Simulation summary

At the DD-PBE0 on HSE06 geometries level, Mg on Hf's site next to a vacancy of O in HfO2 (Pca21) (charge -1, spin 1/2, on the O site with 3 Hf at a mean 2.10 Å, about C1 symmetry) (remark: the electron may be partly the host's own) shows a sum of Hf atomic spin populations of 0.50 electrons, a sum of Mg atomic spin populations of 0.13 electrons and a sum of O atomic spin populations of 0.38 electrons.
According to r2SCAN on HSE06 geometries, Y_Hf–La_Zr in HfZrO4 (Pc, #7) (polar orthorhombic phase, Hf and Zr in alternate (001) planes, charge -1, spin 1/2, about C1 symmetry) (remark: this charge is never the stable one) has a sum of Hf atomic spin populations of -0.01 electrons, a sum of La atomic spin populations of 0.03 electrons, a sum of O atomic spin populations of 0.99 electrons, a sum of Y atomic spin populations of 0.00 electrons and a sum of Zr atomic spin populations of -0.02 electrons.